Computed values

Calculations on ScZrW₄ in No. 216 with DFT (r2SCAN) yield a room-temperature resistivity of 19.8 micro-ohm cm.
With DFT (r2SCAN), we obtain for YCu₂Ga₃ in No. 191 a room-temperature resistivity of 16.5 micro-ohm cm.
With DFT (r2SCAN), we obtain for BaMg₂InGa in No. 107 a room-temperature resistivity of 18.2 micro-ohm cm.
With DFT (r2SCAN), we obtain for CaLaPd in No. 107 a room-temperature resistivity of 48.7 micro-ohm cm.
With DFT-PBEsol, we obtain for HfZr₂VN₄ in No. 156 a room-temperature resistivity of 63.8 micro-ohm cm.
Calculations on In₂NAs in No. 160 with DFT-PBEsol (remark: doubtful) yield a room-temperature resistivity of 67.7 micro-ohm cm.
Calculations on Ca₃Al₄Cd₂ in No. 189 with DFT-PBEsol yield a room-temperature resistivity of 27.6 micro-ohm cm.
Calculations on HfTi3Cu2 in P4mm with DFT (r2SCAN) yield a room-temperature resistivity of 36.5 micro-ohm cm.